Simulation summary

According to DFT-r2SCAN, an arsenic substitutional on molybdenum in scheelite-type SrMoO4 (space group I41/a, no. 88) (site fraction 1/4) has a net magnetic moment of the simulation cell (spin only) of 1 μ_B and a max. atomic spin moment m_s of 0.190 μ_B.

According to r2SCAN+rVV10, a neutral O vacancy (site 1 of 2) in SrW2O6 (space group C2/m) (27-atom cell, from the pure elements) (remark: doubtful: it includes the strain energy of another functional's geometry) has a defect formation enthalpy ΔH_f of 5.69 eV.

According to DFT-PBEsol, the (110) surface of Ti3NSe (space group Cmcm) (6.1 Å film) has a density of states within about 0.2 eV of the Fermi energy of 0.686 states/eV per atom.

At the MGGAC level, the (001) surface plane of padmaite (PdBiSe) (12.8 Å slab) shows a work function Φ of 4.72 eV.